Relaxed structures from a DFT study of Al on Ga's site at the As core of the 90° Shockley partial in GaAs (F-43m)

They can include metastable forms and reference structures, such as a clean host or a free molecule. Learned potentials proposed many of the starting structures, and made any amorphous part.

The defect in the dipole's cell (AlAs288Ga287, charge +2), relaxed in r2SCAN:
576
Lattice="19.6274 -19.6999 0.0151 21.968 19.6999 -0.0305 0 0 16.0337" pbc="T T T"
Ga 22.723 -15.987 0.009
As 15.678 -13.532 0.009
As 22.622 -13.534 0.006
Ga 17.998 -12.708 0.01
As 10.981 -10.257 0.021
As 17.968 -10.248 0.007
Ga 20.287 -9.432 0.005
As 20.323 -6.973 0.005
As 27.202 -6.988 0
Ga 22.641 -6.151 0.002
Ga 29.506 -6.198 0.019
Ga 8.6 -6.128 0.015
Ga 15.702 -6.145 0.001
As 8.509 -3.665 0.017
As 15.825 -3.686 -0.002
As 22.762 -3.69 -0.001
As 29.564 -3.741 0.012
Ga 3.814 -2.872 0.01
Ga 18.186 -2.871 0.002
As 18.523 -0.425 0.001
Ga 1.113 0.423 0.009
As 35.443 2.823 0.001
As 21.141 2.874 -0.005
As 14.351 3.001 -0.005
Ga 23.475 3.711 -0.008
Ga 37.755 3.711 -0.015
Ga 16.643 3.754 -0.004
As 30.6 6.106 0.031
As 16.709 6.187 0.005
As 23.583 6.165 -0.003
Ga 19.006 6.993 -0.003
Ga 25.913 6.976 0.001
Ga 32.938 6.954 -0.001
As 12.133 9.413 -0.011
As 19.024 9.439 0.002
As 25.949 9.438 -0.003
Ga 14.431 10.207 0.027
Ga 21.322 10.265 -0.007
Ga 28.275 10.256 0.009
As 21.283 12.721 -0.011
As 28.249 12.724 -0.007
Ga 16.69 13.463 -0.009
Ga 23.586 13.542 -0.014
As 23.476 16 -0.024
Ga 18.851 16.798 -0.022
As 3.466 -0.417 0.06
Ga 7.896 0.425 0.069
Ga 30.586 3.622 0.083
As 14.405 12.644 0.068
Ga 31.875 -3.01 0.217
Ga 13.899 0.618 0.245
As 32.437 -0.618 0.731
Ga 11.623 0.617 1.333
As 34.734 -0.62 1.741
Ga 12.176 -6.065 1.947
As 12.235 -3.576 1.862
As 28.787 -0.475 1.947
Ga 24.325 0.429 1.93
As 10.966 2.935 1.903
Ga 8.701 7.016 1.95
As 16.983 -16.815 2.008
Ga 19.286 -15.98 2.012
As 19.169 -13.53 2.01
As 26.043 -13.501 1.99
Ga 14.47 -12.746 2.015
Ga 21.473 -12.709 2.008
As 14.466 -10.263 2.009
As 21.438 -10.256 2.006
As 28.306 -10.256 1.991
Ga 30.615 -9.505 2.003
Ga 9.817 -9.399 2.029
Ga 16.8 -9.435 2.014
Ga 23.74 -9.43 2.006
As 30.606 -7.08 2.008
As 16.84 -6.966 2.018
As 23.768 -6.979 2.005
As 9.829 -6.906 2.015
Ga 19.177 -6.154 2.011
Ga 26.073 -6.173 2.001
As 5.025 -3.675 2.023
As 19.303 -3.692 2.016
As 26.164 -3.716 1.997
Ga 35.106 -3.04 2.01
Ga 21.642 -2.859 2.001
Ga 28.469 -2.933 2.012
Ga 14.672 -2.824 1.982
As 21.967 -0.41 1.981
Ga 17.485 0.429 2.021
Ga 39.279 0.434 1.966
As 4.237 2.876 1.998
As 17.714 2.878 2.003
As 24.635 2.875 1.985
Ga 34.154 3.571 2.008
Ga 20.023 3.705 2
Ga 27.009 3.671 1.996
Ga 6.488 3.764 1.962
Ga 13.213 3.824 1.977
As 27.087 6.139 1.999
As 34.101 6.071 1.994
As 13.269 6.24 2.005
As 20.128 6.158 2.002
Ga 29.435 6.941 2.04
Ga 15.577 6.986 2.011
Ga 22.438 6.989 2.001
As 15.581 9.42 2.026
As 22.473 9.447 2
As 29.462 9.429 2.014
Ga 17.873 10.241 2.008
Ga 24.788 10.269 2
As 17.834 12.688 2.007
As 24.762 12.731 1.994
Ga 20.119 13.524 1.995
Ga 27.08 13.561 1.999
As 20.008 15.979 1.982
Ga 22.289 16.815 1.978
As 21.974 19.273 1.977
Ga 32.891 -6.302 2.115
Ga 7.345 -2.81 2.06
As 15.179 -0.405 2.064
Ga 4.637 0.431 2.057
As 31.706 2.772 2.138
As 32.854 -3.872 2.239
As 7.027 -0.353 2.198
Ga 31.031 0.396 2.457
As 11.759 -0.37 3.67
Ga 11.171 -2.77 3.918
As 38.083 -0.43 3.91
Ga 27.642 0.406 3.901
Ga 35.696 0.416 3.878
Ga 9.857 3.812 3.935
As 9.845 6.238 3.948
As 20.438 -16.821 4.015
Ga 22.726 -15.985 4.016
As 15.676 -13.542 4.014
As 22.615 -13.538 4.013
Ga 17.998 -12.716 4.013
Ga 24.905 -12.715 4.008
As 10.982 -10.266 4.026
As 17.971 -10.258 4.013
As 24.864 -10.272 4.008
Ga 27.159 -9.475 3.999
Ga 13.304 -9.394 4.005
Ga 20.289 -9.439 4.011
As 20.327 -6.981 4.01
As 27.158 -7.043 4.005
As 13.324 -6.903 3.985
Ga 29.467 -6.334 4.011
Ga 22.64 -6.153 4.007
Ga 15.68 -6.116 4.019
Ga 8.672 -6.021 4.026
As 29.459 -3.92 4
As 36.239 -3.769 4.032
As 22.757 -3.697 4.003
As 15.775 -3.646 4.029
As 8.694 -3.508 4.028
Ga 3.789 -2.884 4.016
Ga 18.158 -2.853 4.015
Ga 25.073 -2.875 3.998
As 3.454 -0.427 4.016
As 25.342 -0.422 3.971
Ga 1.129 0.428 3.993
Ga 20.864 0.426 4.013
As 28.147 2.828 4.023
As 14.291 2.883 3.964
As 21.152 2.875 4.001
As 35.418 2.857 3.995
As 7.573 2.993 3.987
Ga 16.589 3.696 4.003
Ga 23.487 3.706 3.993
Ga 37.755 3.701 3.976
As 16.683 6.146 4.014
As 23.595 6.166 3.999
Ga 32.94 6.94 4.007
Ga 12.138 7.022 4.006
Ga 18.985 6.966 4.006
Ga 25.926 6.987 4
As 12.129 9.446 4.011
As 19.013 9.417 4.007
As 25.969 9.457 4
Ga 14.44 10.196 4.038
Ga 21.312 10.252 4.004
Ga 28.3 10.294 4.009
As 21.274 12.708 3.999
As 28.306 12.78 3.998
Ga 16.69 13.481 4.019
Ga 23.576 13.531 3.995
As 23.459 15.987 3.985
Ga 18.853 16.818 3.979
As 18.506 -0.407 4.063
Ga 14.062 0.421 4.058
Ga 30.569 3.611 4.133
As 30.595 6.097 4.072
As 14.423 12.624 4.078
Ga 31.668 -3.044 4.243
Ga 8.052 0.609 4.261
As 31.151 -0.64 4.772
Ga 10.322 0.612 5.35
As 28.847 -0.624 5.76
As 34.781 -0.481 5.925
Ga 39.251 0.423 5.925
As 10.944 2.93 5.915
As 16.961 -16.823 6.015
Ga 19.271 -15.991 6.018
As 19.159 -13.538 6.021
As 26.043 -13.5 6.024
Ga 14.508 -12.703 6.018
Ga 21.465 -12.718 6.019
As 21.43 -10.264 6.018
As 28.308 -10.256 6.004
As 14.484 -10.235 6.006
Ga 30.61 -9.482 6.032
Ga 9.817 -9.404 6.029
Ga 16.815 -9.424 6.015
Ga 23.731 -9.441 6.011
As 30.604 -7.053 6.039
As 16.853 -6.964 6.01
As 23.754 -6.993 6.013
As 9.829 -6.91 6.027
Ga 19.186 -6.152 6.012
Ga 26.059 -6.203 6.011
Ga 12.174 -6.065 6.008
As 26.125 -3.757 6.011
As 5.003 -3.701 6.013
As 19.311 -3.694 6.009
As 12.227 -3.572 6.004
Ga 28.424 -3.028 5.985
Ga 21.648 -2.863 6.009
Ga 35.08 -2.945 6.018
Ga 7.315 -2.833 6.013
As 21.972 -0.415 6.013
Ga 4.484 0.435 6.039
Ga 24.297 0.441 5.994
As 4.233 2.886 6.007
As 17.697 2.869 6.011
As 24.617 2.884 6.006
Ga 13.235 3.729 5.974
Ga 20.018 3.694 6.004
Ga 26.975 3.699 6
Ga 34.236 3.689 6.037
Ga 6.497 3.765 6.018
As 13.257 6.171 5.995
As 20.124 6.151 6.009
As 27.076 6.159 6.012
As 34.155 6.151 6.01
Ga 8.706 7.009 5.968
Ga 15.558 6.966 6.019
Ga 22.437 6.979 6.004
Ga 29.42 6.969 6.048
As 15.576 9.404 6.039
As 22.471 9.437 6.006
As 29.456 9.446 6.021
Ga 17.871 10.223 6.012
Ga 24.786 10.256 6.004
As 17.841 12.668 6.01
As 24.754 12.717 5.998
Ga 20.119 13.529 6.001
Ga 27.071 13.54 5.996
As 20.008 15.987 5.988
Ga 22.29 16.824 5.988
As 21.98 19.284 5.96
Ga 32.9 -6.291 6.092
Ga 14.638 -2.795 6.056
As 6.78 -0.412 6.097
Ga 17.333 0.427 6.066
As 32.868 -3.858 6.172
As 14.934 -0.342 6.194
As 31.909 2.823 6.151
Ga 32.553 0.442 6.458
As 10.191 -0.398 7.674
Ga 10.828 -2.796 7.919
As 25.499 -0.42 7.934
Ga 27.894 0.419 7.894
Ga 35.932 0.39 7.881
Ga 9.871 3.781 7.933
As 20.434 -16.822 8.023
Ga 22.723 -15.987 8.026
As 15.679 -13.531 8.026
As 22.622 -13.534 8.023
Ga 17.999 -12.707 8.027
Ga 24.903 -12.674 8.017
As 10.981 -10.257 8.038
As 17.968 -10.248 8.024
As 24.878 -10.234 8.017
Ga 13.313 -9.421 8.015
Ga 20.287 -9.432 8.022
Ga 27.182 -9.435 8.008
As 20.323 -6.973 8.022
As 27.201 -6.989 8.017
As 13.353 -6.945 7.992
Ga 22.64 -6.151 8.019
Ga 29.505 -6.2 8.036
Ga 8.6 -6.128 8.032
Ga 15.702 -6.145 8.018
As 36.229 -3.795 8.005
As 8.509 -3.665 8.034
As 15.825 -3.686 8.015
As 22.761 -3.691 8.016
As 29.562 -3.743 8.029
Ga 3.814 -2.872 8.027
Ga 18.186 -2.871 8.019
Ga 25.081 -2.863 8.009
As 18.523 -0.425 8.018
As 38.231 -0.437 7.963
Ga 1.113 0.423 8.025
Ga 20.849 0.427 8.001
As 35.447 2.825 8.02
As 7.624 2.891 8.001
As 21.141 2.874 8.012
As 28.184 2.857 7.981
As 14.351 3.001 8.012
Ga 23.474 3.711 8.009
Ga 37.757 3.712 8.003
Ga 16.643 3.754 8.013
As 30.601 6.103 8.046
As 9.839 6.21 7.967
As 16.709 6.187 8.022
As 23.583 6.165 8.013
Ga 12.139 6.985 7.997
Ga 19.006 6.993 8.014
Ga 25.913 6.976 8.017
Ga 32.938 6.953 8.016
As 12.133 9.413 8.006
As 19.024 9.439 8.019
As 25.948 9.438 8.014
Ga 14.431 10.206 8.044
Ga 21.322 10.265 8.01
Ga 28.274 10.257 8.026
As 21.283 12.721 8.006
As 28.249 12.724 8.009
Ga 16.689 13.463 8.008
Ga 23.586 13.542 8.003
As 23.476 16 7.993
Ga 18.851 16.798 7.995
As 3.465 -0.417 8.077
Ga 7.896 0.425 8.085
Ga 30.587 3.618 8.102
As 14.405 12.644 8.085
Ga 31.873 -3.017 8.231
Ga 13.899 0.618 8.262
As 32.434 -0.628 8.74
Ga 11.623 0.617 9.349
As 34.727 -0.618 9.758
As 12.235 -3.576 9.879
Ga 24.325 0.429 9.947
As 10.965 2.935 9.92
As 16.984 -16.815 10.026
Ga 19.287 -15.98 10.029
As 19.169 -13.53 10.027
As 26.043 -13.501 10.007
Ga 14.47 -12.746 10.032
Ga 21.473 -12.709 10.025
As 14.466 -10.263 10.026
As 21.438 -10.256 10.023
As 28.306 -10.256 10.008
Ga 30.615 -9.506 10.02
Ga 9.817 -9.399 10.045
Ga 16.8 -9.435 10.031
Ga 23.74 -9.43 10.023
As 30.606 -7.08 10.025
As 16.84 -6.966 10.035
As 23.768 -6.979 10.022
As 9.829 -6.906 10.032
Ga 19.177 -6.154 10.028
Ga 26.073 -6.173 10.018
Ga 12.176 -6.064 9.964
As 5.025 -3.675 10.04
As 19.303 -3.692 10.033
As 26.164 -3.717 10.014
Ga 35.106 -3.037 10.024
Ga 21.642 -2.859 10.018
Ga 28.469 -2.932 10.029
Ga 14.672 -2.824 9.999
As 28.786 -0.475 9.961
As 21.967 -0.41 9.998
Ga 17.484 0.429 10.038
Ga 39.28 0.434 9.982
As 4.237 2.875 10.015
As 17.714 2.878 10.02
As 24.635 2.875 10.002
Ga 34.155 3.57 10.025
Ga 20.023 3.705 10.017
Ga 27.009 3.671 10.012
Ga 6.488 3.764 9.979
Ga 13.212 3.824 9.994
As 27.087 6.14 10.015
As 34.101 6.071 10.011
As 13.269 6.24 10.022
As 20.128 6.158 10.019
Ga 8.701 7.015 9.967
Ga 15.576 6.986 10.028
Ga 22.438 6.989 10.018
As 15.581 9.421 10.043
As 22.473 9.447 10.017
As 29.462 9.429 10.029
Ga 17.873 10.241 10.024
Ga 24.788 10.269 10.017
As 17.834 12.688 10.023
As 24.762 12.731 10.011
Ga 20.119 13.524 10.012
Ga 27.08 13.561 10.016
As 20.008 15.978 9.999
Ga 22.289 16.815 9.995
As 21.974 19.273 9.994
Ga 32.891 -6.303 10.132
Ga 7.345 -2.81 10.076
As 15.179 -0.405 10.081
Ga 4.638 0.431 10.073
Ga 29.435 6.942 10.056
As 7.027 -0.353 10.215
As 31.707 2.77 10.155
As 32.855 -3.873 10.255
Ga 31.031 0.394 10.464
As 11.759 -0.37 11.687
Ga 11.171 -2.77 11.935
As 38.085 -0.43 11.926
Ga 27.646 0.407 11.918
Ga 35.698 0.412 11.899
As 20.439 -16.821 12.032
Ga 22.726 -15.985 12.033
As 15.676 -13.543 12.031
As 22.616 -13.538 12.03
Ga 17.997 -12.716 12.03
Ga 24.905 -12.715 12.025
As 10.982 -10.266 12.042
As 17.97 -10.258 12.029
As 24.864 -10.272 12.025
Ga 27.159 -9.475 12.016
Ga 13.304 -9.394 12.022
Ga 20.289 -9.439 12.028
As 20.327 -6.981 12.027
As 27.157 -7.043 12.022
As 13.324 -6.903 12.002
Ga 29.467 -6.334 12.029
Ga 22.64 -6.153 12.024
Ga 15.68 -6.116 12.036
Ga 8.672 -6.021 12.042
As 29.459 -3.92 12.017
As 36.24 -3.769 12.047
As 22.758 -3.697 12.02
As 15.775 -3.646 12.046
As 8.694 -3.508 12.045
Ga 3.789 -2.885 12.033
Ga 18.158 -2.853 12.033
Ga 25.074 -2.875 12.015
As 3.455 -0.427 12.032
As 25.344 -0.422 11.988
Ga 1.13 0.428 12.01
Ga 20.864 0.426 12.03
As 28.148 2.83 12.039
As 14.291 2.884 11.981
As 21.152 2.875 12.018
As 35.417 2.854 12.013
As 7.573 2.993 12.004
Ga 16.589 3.696 12.02
Ga 23.487 3.706 12.01
Ga 37.754 3.7 11.993
Ga 9.857 3.812 11.951
As 16.683 6.146 12.03
As 9.845 6.238 11.965
As 23.595 6.166 12.016
Ga 32.939 6.94 12.024
Ga 12.138 7.022 12.023
Ga 18.985 6.966 12.022
Ga 25.926 6.987 12.017
As 12.129 9.446 12.028
As 19.013 9.417 12.024
As 25.969 9.457 12.016
Ga 21.312 10.252 12.021
Ga 28.3 10.294 12.026
As 21.274 12.708 12.016
As 28.306 12.78 12.014
Ga 16.69 13.481 12.035
Ga 23.576 13.53 12.012
As 23.459 15.987 12.002
Ga 18.854 16.818 11.996
As 18.506 -0.407 12.08
Ga 14.061 0.421 12.075
Ga 30.569 3.616 12.148
As 30.594 6.099 12.087
Ga 14.44 10.196 12.055
As 14.423 12.624 12.096
Ga 31.668 -3.046 12.258
Ga 8.051 0.609 12.277
As 31.16 -0.641 12.779
Ga 10.322 0.612 13.368
As 28.855 -0.621 13.776
As 34.771 -0.489 13.941
Ga 39.252 0.423 13.94
As 10.944 2.93 13.932
As 16.961 -16.824 14.031
Ga 19.271 -15.991 14.035
As 19.159 -13.538 14.037
As 26.043 -13.5 14.041
Ga 14.506 -12.705 14.035
Ga 21.465 -12.718 14.036
As 21.43 -10.264 14.035
As 28.308 -10.256 14.021
As 14.484 -10.237 14.023
Ga 30.61 -9.481 14.049
Ga 9.817 -9.403 14.046
Ga 16.814 -9.425 14.031
Ga 23.731 -9.441 14.028
As 16.853 -6.964 14.027
As 23.755 -6.992 14.03
As 9.829 -6.91 14.044
Ga 19.186 -6.152 14.029
Ga 26.06 -6.202 14.028
Ga 12.173 -6.065 14.025
As 26.128 -3.755 14.027
As 5.003 -3.701 14.03
As 19.311 -3.695 14.026
As 12.227 -3.572 14.021
Ga 28.428 -3.025 14.002
Ga 21.649 -2.863 14.025
Ga 35.082 -2.949 14.033
Ga 7.315 -2.833 14.03
As 21.974 -0.415 14.03
Ga 24.298 0.44 14.01
As 4.233 2.887 14.024
As 17.697 2.869 14.028
As 24.617 2.884 14.023
Ga 13.235 3.729 13.991
Ga 20.018 3.694 14.02
Ga 26.975 3.699 14.016
Ga 6.498 3.765 14.035
As 34.152 6.149 14.027
As 13.257 6.171 14.012
As 20.124 6.151 14.026
As 27.076 6.159 14.029
Ga 8.706 7.009 13.985
Ga 15.558 6.966 14.036
Ga 22.437 6.979 14.02
As 22.471 9.437 14.023
As 29.456 9.446 14.038
Ga 17.871 10.223 14.029
Ga 24.786 10.256 14.021
As 17.841 12.668 14.027
As 24.754 12.717 14.015
Ga 20.119 13.529 14.018
Ga 27.071 13.54 14.013
As 20.008 15.987 14.005
Ga 22.29 16.824 14.004
As 21.981 19.284 13.977
As 30.604 -7.053 14.056
Ga 32.899 -6.29 14.11
Ga 14.638 -2.794 14.073
As 6.781 -0.413 14.114
Ga 4.485 0.435 14.056
Ga 17.333 0.427 14.083
Ga 34.226 3.686 14.053
Ga 29.42 6.969 14.064
As 15.576 9.405 14.056
As 32.867 -3.857 14.19
As 14.934 -0.342 14.211
As 31.895 2.815 14.163
Al 32.549 0.437 14.477
As 10.19 -0.398 15.692
Ga 10.828 -2.796 15.936
Ga 27.897 0.42 15.912
Ga 35.933 0.387 15.894
Ga 9.871 3.781 15.95
As 20.434 -16.822 16.04
Ga 24.903 -12.674 16.033
As 24.878 -10.233 16.033
Ga 13.313 -9.421 16.032
Ga 27.182 -9.434 16.025
As 13.353 -6.946 16.009
As 36.23 -3.795 16.022
Ga 25.082 -2.862 16.026
As 25.501 -0.42 15.951
As 38.232 -0.437 15.978
Ga 20.849 0.428 16.017
As 7.624 2.891 16.018
As 28.184 2.859 15.998
As 9.839 6.21 15.984
Ga 12.139 6.985 16.014
